## Hf5CrCo4 (P4/mmm)
r²SCAN results
density: 12.13 g/cm³
mean distance to the nearest neighbour: 2.748 Å
lattice constant a: 3.166 Å
lattice constant c: 16.12 Å
mean distance from the Cr site to its 8 nearest neighbours: 2.806 Å

## C4H6Se4 (P21/c)
r2SCAN+D3(BJ) results
remark: doubtful: the cell's symmetry or starting geometry may have kept it from a lower structure
density: 3.439 g/cm³
lattice constant a: 3.352 Å
lattice constant b: 12.66 Å
lattice constant c: 8.516 Å
β of the conventional cell: 98.87 °

## ScZr4TiGe4 (P4/m)
r²SCAN results
density: 6.534 g/cm³
mean distance to the nearest neighbour: 2.709 Å
lattice constant a: 7.075 Å
lattice constant c: 3.799 Å
mean distance from the Ge site to its 9 nearest neighbours: 2.794 Å

## Co3Cu (P-6m2)
GGA-PBEsol results
density: 9.419 g/cm³
mean distance to the nearest neighbour: 2.425 Å
lattice constant a: 2.461 Å
lattice constant c: 8.079 Å
mean distance from the Cu site to its 12 nearest neighbours: 2.494 Å

## ordered Sn0.75Si0.25 (Pmma)
r²SCAN results
density: 5.135 g/cm³
mean distance to the nearest neighbour: 2.684 Å
lattice constant a: 4.434 Å
lattice constant b: 4.435 Å
lattice constant c: 12.64 Å
mean distance from the Sn site to its 4 nearest neighbours: 2.750 Å

## In3B4N4P3 (R3m)
r2SCAN+rVV10 results
density: 5.002 g/cm³
mean distance to the nearest neighbour: 1.889 Å
lattice constant a: 3.090 Å
lattice constant c: 64.62 Å
mean distance from the In site to its first shell of neighbours: 2.095 Å

## SrCu2AsF8 (P-1)
r²SCAN results
density: 4.467 g/cm³
mean distance to the nearest neighbour: 2.026 Å
lattice constant a: 4.300 Å
lattice constant b: 5.151 Å
lattice constant c: 7.477 Å
mean distance from the As site to its 8 nearest neighbours: 2.297 Å

## AgPdNiGa (Pmmm)
r²SCAN results
density: 10.10 g/cm³
mean distance to the nearest neighbour: 2.655 Å
lattice constant a: 3.630 Å
lattice constant b: 3.876 Å
lattice constant c: 4.006 Å
mean distance from the Ag site to its 12 nearest neighbours: 2.715 Å

## RhIn2 (Fm-3m)
r²SCAN results
density: 8.747 g/cm³
mean distance to the nearest neighbour: 2.737 Å
lattice constant a: 6.321 Å
mean distance from the Rh site to its 8 nearest neighbours: 2.737 Å

## Ni2B3 (P63/mmc)
r²SCAN results
density: 6.002 g/cm³
mean distance to the nearest neighbour: 1.938 Å
lattice constant a: 2.923 Å
lattice constant c: 11.20 Å
mean distance from the Ni site to its 7 nearest neighbours: 2.068 Å

## Ba4Mg3Al (P4/mmm)
r²SCAN results
density: 3.348 g/cm³
mean distance to the nearest neighbour: 3.711 Å
lattice constant a: 4.285 Å
lattice constant c: 17.54 Å
mean distance from the Al site to its 8 nearest neighbours: 3.609 Å

## Ca2CoAlO6 (C2/m)
r²SCAN results
density: 4.331 g/cm³
mean distance to the nearest neighbour: 1.948 Å
lattice constant a: 9.026 Å
lattice constant b: 5.194 Å
lattice constant c: 5.268 Å
β of the conventional cell: 125.5 °

## CoPt2In3 (P-3m1)
GGA-PBEsol results
density: 13.09 g/cm³
mean distance to the nearest neighbour: 2.737 Å
lattice constant a: 4.545 Å
lattice constant c: 5.625 Å
mean distance from the Pt site to its 14 nearest neighbours: 2.997 Å

## W2S3I2Br2 (P1)
r2SCAN+rVV10 results
density: 5.514 g/cm³
lattice constant a: 7.553 Å
lattice constant b: 9.330 Å
lattice constant c: 9.384 Å

## Cs2MgSi (Cmcm)
GGA-PBEsol results
density: 3.293 g/cm³
mean distance to the nearest neighbour: 3.229 Å
lattice constant a: 11.53 Å
lattice constant b: 8.472 Å
lattice constant c: 6.573 Å
mean distance from the Mg site to its 2 nearest neighbours: 2.585 Å

## Pb2IrBiO6 (R-3)
GGA-PBEsol results
density: 10.57 g/cm³
mean distance to the nearest neighbour: 2.112 Å
lattice constant a: 6.036 Å
lattice constant c: 13.62 Å
mean distance from the Pb site to its 5 nearest neighbours: 2.512 Å

## ordered CrTa0.5Nb0.5C2 (Imma), ordered Imma structure with 62% unlike-atom pairs
r²SCAN results
remark: not the ground state
density: 8.579 g/cm³
mean distance to the nearest neighbour: 2.162 Å
lattice constant a: 6.200 Å
lattice constant b: 8.723 Å
lattice constant c: 6.097 Å

## Pt3Pb7 (Im-3m)
r²SCAN results
density: 13.25 g/cm³
mean distance to the nearest neighbour: 2.931 Å
lattice constant a: 10.07 Å
mean distance from the Pb site to its first shell of neighbours: 3.064 Å

## V4TiC5 (R-3m)
r²SCAN results
density: 5.672 g/cm³
mean distance to the nearest neighbour: 2.079 Å
lattice constant a: 2.957 Å
lattice constant c: 36.14 Å
mean distance from the V site to its 6 nearest neighbours: 2.080 Å

## KLuFeCl6 (P312)
r²SCAN results
density: 3.115 g/cm³
mean distance to the nearest neighbour: 2.571 Å
lattice constant a: 6.590 Å
lattice constant c: 6.839 Å
mean distance from the Lu site to its 6 nearest neighbours: 2.590 Å

## C22H25Br2NO2S2Pb (P-1)
rVV10 results
density: 2.012 g/cm³
mean distance to the nearest neighbour: 1.224 Å
lattice constant a: 9.216 Å
lattice constant b: 9.243 Å
lattice constant c: 15.96 Å
mean distance from the Pb site to its 4 nearest neighbours: 2.254 Å

## C13H6Se12 (P-1)
rVV10 results
density: 3.490 g/cm³
mean distance to the nearest neighbour: 1.497 Å
lattice constant a: 6.604 Å
lattice constant b: 9.259 Å
lattice constant c: 18.47 Å
mean distance from the Se site to its 2 nearest neighbours: 1.942 Å

## Ba2BiH (P4/nmm)
HSE results
density: 6.067 g/cm³
mean distance to the nearest neighbour: 2.890 Å
lattice constant a: 5.196 Å
lattice constant c: 9.825 Å
mean distance from the Bi site to its 14 nearest neighbours: 3.829 Å

## ZrWMn4 (F-43m)
r²SCAN results
density: 10.49 g/cm³
mean distance to the nearest neighbour: 2.533 Å
lattice constant a: 6.792 Å
mean distance from the Zr site to its 16 nearest neighbours: 2.846 Å

## TaCu (Pm-3m)
r²SCAN results
density: 13.64 g/cm³
mean distance to the nearest neighbour: 2.684 Å
lattice constant a: 3.099 Å
mean distance from the Cu site to its 8 nearest neighbours: 2.684 Å

## ScAgLi2 (Fm-3m)
GGA-PBEsol results
density: 4.130 g/cm³
lattice constant a: 6.448 Å
mean distance from the Li site to its 8 nearest neighbours: 2.792 Å

## Mn7Os (I4/mmm)
GGA-PBEsol results
density: 10.71 g/cm³
mean distance to the nearest neighbour: 2.456 Å
lattice constant a: 3.572 Å
lattice constant c: 13.97 Å
mean distance from the Os site to its 12 nearest neighbours: 2.540 Å

## Hf2FeIr3 (Cmmm)
r²SCAN results
density: 17.28 g/cm³
mean distance to the nearest neighbour: 2.720 Å
lattice constant a: 4.137 Å
lattice constant b: 12.61 Å
lattice constant c: 3.646 Å
mean distance from the Hf site to its 12 nearest neighbours: 2.852 Å

## Ba2Pd3 (R-3m)
r²SCAN results
density: 6.828 g/cm³
mean distance to the nearest neighbour: 2.970 Å
lattice constant a: 4.492 Å
lattice constant c: 24.80 Å
mean distance from the Pd site to its first shell of neighbours: 2.907 Å

## YGe2 (P6/mmm)
r²SCAN results
density: 6.029 g/cm³
mean distance to the nearest neighbour: 2.742 Å
lattice constant a: 4.363 Å
lattice constant c: 3.912 Å
mean distance from the Ge site to its 3 nearest neighbours: 2.519 Å
experimental value: a = 3.935, c = 4.139 Å (AlB2 type)

## RbAuC2 (P42/mmc)
HSE results
density: 4.530 g/cm³
mean distance to the nearest neighbour: 1.958 Å
lattice constant a: 5.181 Å
lattice constant c: 8.369 Å

## ZrNi7 (P-6m2)
r²SCAN results
density: 8.908 g/cm³
mean distance to the nearest neighbour: 2.474 Å
lattice constant a: 5.117 Å
lattice constant c: 4.128 Å
mean distance from the Zr site to its 12 nearest neighbours: 2.578 Å